| formula | symmetry | method | remark | computed bandgap energy [eV] | measured |
|---|---|---|---|---|---|
| hexagonal AmRbS$_2$ | P6$_3$/mmc | HSE06 | - | 1.44 | - |
| triclinic V$_{12}$Zn$_6$MgO$_{24}$ | P1 | HSE06 | - | 1.65 | - |
| SrZn3Sn2 | C2/m | HSE06 | - | 0.00 | - |
| tetragonal Rh$_3$ZrHf$_2$ | P4/mmm | r2SCAN | - | 0.00 | - |
| triclinic TiPaFe$_2$O$_6$ | P1 | r2SCAN+U | - | 1.01 | - |
| rhombohedral InBiSe$_2$ | R3m | HSE06 | - | 0.61 | - |
| marcasite-type osmium diphosphide | Pnnm | HSE06 | - | 1.41 | optical gap 1.2 eV (ceramic, 298 K, approximate, sintered sample, diffuse reflectance) |
| monoclinic ErDy$_2$Tl$_3$Te$_6$ | C2/m | HSE06 | 4f levels left out | 0.95 | - |